gas-phase dissociative electron attachment e⁻ + Ta(OEt)2 → Ta(OEt) + OEt⁻ | CCSD(T)//ωB97X-D3(BJ) (remark: not checked against measurements; a ground state's spin is unsure; spin-contaminated) | thermochemical threshold energy at 0 K 3.80 eV